Sc6Al2CN (I4/mmm, #139), point defect Zn_Al, 1 in 6; DFT (r2SCAN); electronic density of states near the Fermi level (within about 0.4 eV): 0.321 states/eV per atom
AuCu4Sn3 (Pmm2, #25), neutral point defect Vac_Sn (site 1 of 3), 32-atom cell; hybrid DFT (HSE06); electronic density of states near the Fermi level (within about 0.4 eV): 0.352 states/eV per atom
Ni2AuCu8 (C2/m, #12); DFT-PBEsol; electronic density of states near the Fermi level (within about 0.4 eV): 0.519 states/eV per atom; G_H: 58.72 GPa; Hill-averaged Young's modulus: 158.9 GPa; Poisson's ratio ν_H in the Hill approximation: 0.353; polycrystalline longitudinal elastic wave velocity v_l: 4.924 km s⁻¹; shear sound speed (polycrystalline): 2.349 km s⁻¹
LaZn2Al2 (I4/mmm, #139); r2SCAN+SOC; electronic density of states near the Fermi level (within about 0.4 eV): 0.298 states/eV per atom
Hf3Ge2 (P4/mbm, #127); DFT (LDA); electronic density of states near the Fermi level (within about 0.4 eV): 0.680 states/eV per atom
V4C2PS (P-6m2, #187); r2SCAN+D3(BJ)-ATM; electronic density of states near the Fermi level (within about 0.4 eV): 0.571 states/eV per atom
Au6Sn2BiSb3 (Amm2, #38); DFT (r2SCAN); electronic density of states near the Fermi level (within about 0.4 eV): 0.392 states/eV per atom; G_H: 20.48 GPa; Hill-averaged Young's modulus: 56.69 GPa; ΔE_mix vs. I4/mmm Au3SnSb2 and I4/mmm Au3SnBi2: 2.209 meV per atom; Poisson's ratio ν_H in the Hill approximation: 0.384; polycrystalline longitudinal elastic wave velocity v_l: 3.052 km s⁻¹
Ti3TaGa2N2 (P3m1, #156), point defect Sn_Ga (next to 6 Ga and 6 Ti), 1 in 8; WC; electronic density of states near the Fermi level (within about 0.4 eV): 0.463 states/eV per atom
LaNi4Zn2 (I4/mmm, #139), neutral point defect Vac_La, 28-atom cell; DFT (r2SCAN); electronic density of states near the Fermi level (within about 0.4 eV): 0.982 states/eV per atom
Sn3Ge2 (F222, #22), point defect Sb_Sn (site 2 of 3), 1 in 18; DFT-PBEsol; electronic density of states near the Fermi level (within about 0.4 eV): 0.187 states/eV per atom
Pd2CuAs (Fm-3m), neutral Cu-on-As antisite, 32-atom cell; DFT (r2SCAN); electronic density of states near the Fermi level (within about 0.4 eV): 0.431 states/eV per atom
Cu2In3 (P-3m1), neutral Cu vacancy, 30-atom cell; DFT (r2SCAN); electronic density of states near the Fermi level (within about 0.4 eV): 0.340 states/eV per atom